Computed values

Crystal	Case	Method	Remark	Result
InGaZnO4 in the amorphous state	O atom (bonded to 2 Ga and 1 Zn; 3.94 Å from the defect) at an O vacancy (charge 0; the missing O was bonded to 3 In and 1 Zn; nearest metals In at 1.5 Å, In at 2.0 Å, In at 2.4 Å, Zn at 2.5 Å and Zn at 3.1 Å)	r2SCAN meta-GGA	such values missed their lab check; a learned potential made the glass	NQCC C_Q for ¹⁷O 3.65 MHz; EFG asymmetry parameter η 0.84
amorphous oxide of In and Zn in the atomic ratio 1:3	O atom (bonded to 1 In and 2 Zn; to 1 In and 3 Zn without the defect; 2.95 Å from the defect) at an O vacancy holding one H (charge -1; as H on metal; the missing O was bonded to 1 In and 3 Zn; nearest metals Zn at 1.5 Å, Zn at 2.0 Å, Zn at 2.1 Å, In at 2.1 Å and In at 3.5 Å)	LAK on r2SCAN geometries	such values missed their lab check; a learned potential made the glass; it may ionize in a larger cell; metals trap two of the electrons, and in HSE06 such forms are almost never as stable as charge +1	NQCC C_Q for ¹⁷O -2.86 MHz
amorphous In-Ga oxide (In:Ga = 1:5)	O atom (bonded to 3 Ga at 1.86 to 1.91 Å), defect-free, quenched sample 1	HSE06 on r2SCAN geometries	such values missed their lab check; a learned potential made the glass	NQCC C_Q for ¹⁷O 4.75 MHz
a-In–Ga–Zn–O with cation ratio In:Ga:Zn = 1:1:4	O atom (bonded to 2 Ga and 1 Zn; 2.84 Å from the defect) at interstitial H (charge -1; as a hydroxyl; nearest metals Zn at 2.5 Å, In at 2.5 Å, Zn at 2.6 Å, Zn at 2.6 Å and In at 2.7 Å)	r2SCAN meta-GGA	such values missed their lab check; a learned potential made the glass; it may ionize in a larger cell; metals trap two of the electrons, and in HSE06 such forms are almost never as stable as charge +1; includes a lasting rearrangement of the glass	NQCC C_Q for ¹⁷O 5.53 MHz; EFG asymmetry parameter η 0.23
a-In–Ga–Zn–O with cation ratio In:Ga:Zn = 5:1:3	O atom (bonded to 2 In and 1 Ga; 2.76 Å from the defect) at an O vacancy holding one H (charge +1; as H on metal; the missing O was bonded to 1 Ga and 2 Zn; nearest metals Ga at 1.9 Å, Zn at 2.0 Å, Zn at 2.3 Å, In at 3.0 Å and Ga at 3.4 Å)	HSE06 on r2SCAN geometries	such values missed their lab check; a learned potential made the glass	NQCC C_Q for ¹⁷O 5.07 MHz
a-In–Ga–Zn–O with cation ratio In:Ga:Zn = 5:1:6	O atom (bonded to 1 In, 1 Ga and 2 Zn at 1.83 to 2.25 Å), sample 2, generated by quenching, no defect introduced	r2SCAN with semicore states	such values missed their lab check; a learned potential made the glass	NQCC C_Q for ¹⁷O 4.52 MHz
a-In–Ga–Zn–O with cation ratio In:Ga:Zn = 2:2:1	O atom (of a hydroxyl; neighbours Ga at 1.86 Å (which has 4 O), In at 2.31 Å (6 O), Zn at 2.39 Å (5 O); H at 0.973 Å; 0.97 Å from the defect) at interstitial H (charge +1; as a hydroxyl; nearest metals Ga at 2.4 Å, In at 2.5 Å, Zn at 2.8 Å, Ga at 2.9 Å and In at 3.4 Å)	LAK on r2SCAN geometries	such values missed their lab check; a learned potential made the glass	NQCC C_Q for ¹⁷O -6.23 MHz; EFG asymmetry parameter η 0.77
amorphous oxide of In and Zn in the atomic ratio 5:1	O atom (bonded to 1 In and 2 Zn; 3.45 Å from the defect) at an O vacancy holding one H (charge +1; as H on metal; the missing O was bonded to 1 In and 2 Zn; nearest metals In at 1.8 Å, Zn at 2.1 Å, Zn at 2.7 Å, In at 3.6 Å and In at 3.6 Å)	LAK on r2SCAN geometries	such values missed their lab check; a learned potential made the glass	NQCC C_Q for ¹⁷O 4.96 MHz
a-In–Ga–Zn–O with cation ratio In:Ga:Zn = 2:1:1	O atom (of a hydroxyl; neighbours Ga at 2.12 Å (which has 6 O), In at 2.18 Å (6 O), In at 2.33 Å (6 O); H at 0.978 Å; 0.98 Å from the defect) at interstitial H (charge +1; as a hydroxyl; nearest metals In at 2.6 Å, In at 2.8 Å, Ga at 2.8 Å, In at 2.9 Å and Ga at 3.1 Å)	HSE06 on r2SCAN geometries	such values missed their lab check; a learned potential made the glass	NQCC C_Q for ¹⁷O -5.49 MHz; EFG asymmetry parameter η 0.57
a-In–Ga–Zn–O with cation ratio In:Ga:Zn = 2:1:2	O atom (bonded to 2 In and 1 Zn; 2.72 Å from the defect) at interstitial H (charge -1; as a hydroxyl; nearest metals Zn at 2.3 Å, In at 2.5 Å, Zn at 2.5 Å, In at 2.6 Å and Ga at 2.7 Å)	LAK on r2SCAN geometries	such values missed their lab check; a learned potential made the glass; it may ionize in a larger cell; metals trap two of the electrons, and in HSE06 such forms are almost never as stable as charge +1; includes a lasting rearrangement of the glass	NQCC C_Q for ¹⁷O 4.83 MHz
amorphous In-Ga-Zn oxide (In:Ga:Zn = 4:2:3)	O atom (bonded to 1 In, 1 Ga and 1 Zn; 3.17 Å from the defect) at interstitial H (charge -1; as a hydroxyl; nearest metals Ga at 2.3 Å, Zn at 2.5 Å, Zn at 2.5 Å, Zn at 2.5 Å and Ga at 2.6 Å)	HSE06 on r2SCAN geometries	such values missed their lab check; a learned potential made the glass; it may ionize in a larger cell; metals trap two of the electrons, and in HSE06 such forms are almost never as stable as charge +1	NQCC C_Q for ¹⁷O 5.83 MHz
amorphous oxide of In and Ga in the atomic ratio 1:1	O atom (bonded to 2 In and 1 Ga; 3.44 Å from the defect) at interstitial H (charge +1; as a hydroxyl; nearest metals In at 2.7 Å, In at 2.7 Å, Ga at 2.8 Å, In at 2.8 Å and In at 2.9 Å)	LAK on r2SCAN geometries	such values missed their lab check; a learned potential made the glass; includes a lasting rearrangement of the glass	NQCC C_Q for ¹⁷O 4.55 MHz
amorphous In-Zn oxide (In:Zn = 1:2)	O atom (bonded to 1 In and 3 Zn at 1.94 to 2.14 Å) (the higher in coupling of 2 such), defect-free, quenched sample 2	r2SCAN with semicore states	such values missed their lab check; a learned potential made the glass	NQCC C_Q for ¹⁷O 3.14 MHz
amorphous In2O3	O atom (bonded to 4 In at 2.09 to 2.28 Å), defect-free, quenched sample 1	r2SCAN meta-GGA	such values missed their lab check; a learned potential made the glass	NQCC C_Q for ¹⁷O 2.43 MHz; EFG asymmetry parameter η 0.40
amorphous In-Ga oxide (In:Ga = 1:2)	O atom (bonded to 2 In and 1 Ga; 3.51 Å from the defect) at an O vacancy (charge +2; the missing O was bonded to 1 In and 2 Ga; nearest metals Ga at 1.8 Å, Ga at 2.2 Å, In at 2.7 Å, Ga at 3.5 Å and Ga at 3.5 Å)	r2SCAN meta-GGA	such values missed their lab check; a learned potential made the glass; includes a lasting rearrangement of the glass	NQCC C_Q for ¹⁷O 4.91 MHz; EFG asymmetry parameter η 0.48
amorphous In-Ga-Zn oxide (In:Ga:Zn = 1:4:1)	O atom (bonded to 1 In, 1 Ga and 1 Zn at 1.80 to 2.12 Å), defect-free, quenched sample 1	r2SCAN with semicore states	such values missed their lab check; a learned potential made the glass	NQCC C_Q for ¹⁷O 4.00 MHz